First-principles data

We ran r2SCAN meta-GGA on KCdPO4 (Cmcm) and found that its energy separation ΔE to the next valence band is 0.00 eV. When V3SeI7 (P1, No. 1) is calculated with r²SCAN+U+rVV10, the V–Se nearest-neighbor distance is 2.44 Å and the V–I nearest-neighbor distance is 2.73 Å. We ran r2SCAN meta-GGA on Ba2ScTaS6 (P21/c) and found that its E_above_hull is 19 meV atom⁻¹, its cohesive energy (E_coh) is 5.35 eV per atom, its mass density is 4.80 g/cm³ and its formation enthalpy with spin-orbit coupling is -1.971 eV per atom. We ran r2SCAN meta-GGA on MgPd12Bi3 (P4/mmm) and found that its mean atoms-in-molecules (AIM) basin volume for Mg is 5.6 Å³, its mean atoms-in-molecules (AIM) basin volume for Pd is 17.2 Å³ and its mean atoms-in-molecules (AIM) basin volume for Bi is 18.5 Å³. When GaMo4Te4S4 (F-43m) is calculated with r2SCAN meta-GGA, the abs(m_spin) on Mo (SOC) is 0.17 μ_B and the total ms (with SOC) is 0.99 μB per formula unit. When the francium thallium chromium fluoride Fr2TlCrF6 (Fm-3m, No. 225) is calculated with r²SCAN+U, the E_above_hull is 0.0 meV atom⁻¹, the mass density is 6.84 g/cm³ and the formation enthalpy with spin-orbit coupling is -2.854 eV per atom. We ran r2SCAN meta-GGA on Pb3Mg3TeO14P2 (P321, No. 150) and found that its n(Te 5s) per atom summed over filled states is 0.7, its centre of gravity of the occupied Te 5s states with respect to the top of the valence band is -9.11 eV, its n(Te 5p) per atom summed over filled states is 1.2, its centre of gravity of the occupied Te 5p states with respect to the top of the valence band is -5.03 eV, its n(O 2p) per atom summed over filled states is 5.1 and its centre of gravity of the occupied O 2p states with respect to the top of the valence band is -2.45 eV. When Sr2Rh4Ga3Sn (P-4m2) is calculated with r2SCAN meta-GGA, the cell volume per atom is 19.8 A^3/atom. When Ba2Mg4Sn3Bi intermetallic (P-4m2, No. 115) is calculated with r2SCAN meta-GGA, the Vzz(Ba) is 3.70 ×10²¹ V/m², the quadrupole asymmetry parameter for barium is 0.52, the absolute value of the nuclear quadrupole coupling constant of barium is 21.1 MHz, the frequency of the uppermost Ba NQR line is 11.0 MHz, the Vzz(Bi) is -53.3 ×10²¹ V/m² and the quadrupole asymmetry parameter for bismuth is 0.00. When KGdSeS (R3m) is calculated with r²SCAN+rVV10, the maximum sphere-projected spin moment is 6.97 μ_B. When NbVCSe2 (P3m1) is calculated with r²SCAN+rVV10, the reflectance (λ = 450 nm) is 44 %, the reflectance (λ = 550 nm) is 42 %, the reflectance (λ = 633 nm) is 46 % and the reflectance (λ = 650 nm) is 46 %. When Au4Ga3Sn3 intermetallic (P3m1, No. 156) is calculated with r2SCAN meta-GGA, the shear modulus is 20.2 GPa, the elastic modulus is 56.0 GPa, the negative ratio of transverse to axial strain is 0.39, the mass density is 10.5 g/cm³, the bulk modulus (K) is 81.5 GPa and the elastic anisotropy (universal index) is 0.34. When the lithium lead manganese oxide LiPb2MnO6 (R3, No. 146) is calculated with r2SCAN meta-GGA, the avg. spin mag. moment per Mn (own + induced) is 2.18 μ_B. We ran r2SCAN meta-GGA on Sc4RuGa3 (Pmm2) and found that its unscreened free-carrier plasma energy ħω_p is 3.13 eV, its lowest principal unscreened plasma frequency is 1.65 eV, its lowest plasmon energy is 14.13 eV, its −Re(ε)/Im(ε) at a wavelength of 633 nm is 0.16, its solar absorptance αs (opaque) is 43 % and its luminous transmittance of a 10 nm thick film is 30 %. We ran r²SCAN+rVV10 on Y5Sb4Te (I4/m, No. 87) and found that its calculated Eg is 0.00 eV. When the radium americium oxide Ra3Am2O7 (I4/mmm, No. 139) is calculated with r2SCAN meta-GGA, the formation energy from the elements is -2.95 eV per atom. When the lanthanum tin sulfide LaSn2S4 (Cmcm, No. 63) is calculated with HSE06 hybrid DFT, the calculated band gap including spin-orbit coupling is 0.00 eV. We ran r2SCAN meta-GGA on LaFeGa2 (Cmcm) and found that its Fe–Ga nearest-neighbor distance is 2.53 Å and its La–Fe nearest-neighbor distance is 3.16 Å. When the strontium uranium molybdenum oxide SrUMoO6 (C2/c, No. 15) is calculated with r²SCAN+U, the cell volume per atom is 15.4 A^3/atom. When the thallium tungsten fluoride Tl3WF7 (R3m, No. 160) is calculated with r²SCAN+U shifted to the HSE06 gap, the no(589 nm) is 2.02 and the refractive index nc at 589 nm is 1.89. When Mg8Rh2Ga intermetallic (C2/m, No. 12) is calculated with r2SCAN meta-GGA (remark: metallic, and in good metals electrons carry most of the heat), the Pugh's ratio B/G is 2.05, the longitudinal sound velocity is 5.09 km s⁻¹, the transverse speed of sound is 2.77 km s⁻¹, the Debye velocity is 3.09 km s⁻¹, the Debye characteristic temperature is 349 K and the minimum lattice thermal conductivity κ_min is 0.85 W/(m·K). We ran r²SCAN+rVV10 on C10H14O2 (P21/c, No. 14) and found that its C–H nearest-neighbor distance is 1.08 Å, its C–O nearest-neighbor distance is 1.37 Å and its closest C–C contact distance is 1.39 Å. We ran r2SCAN meta-GGA on SrMg5Ni2 intermetallic (Immm, No. 71) (remark: metallic, and in good metals electrons carry most of the heat) and found that its Pugh's ratio B/G is 2.00, its longitudinal sound velocity is 4.84 km s⁻¹, its transverse speed of sound is 2.65 km s⁻¹, its Debye velocity is 2.96 km s⁻¹, its Debye characteristic temperature is 316 K and its minimum lattice thermal conductivity κ_min is 0.73 W/(m·K). We ran r2SCAN meta-GGA on AgGe2O6As (C2/c, No. 15) and found that its mean atoms-in-molecules (AIM) basin volume for Ag is 16.9 Å³, its mean atoms-in-molecules (AIM) basin volume for Ge is 7.9 Å³, its mean atoms-in-molecules (AIM) basin volume for As is 15.1 Å³ and its mean atoms-in-molecules (AIM) basin volume for O is 14.3 Å³.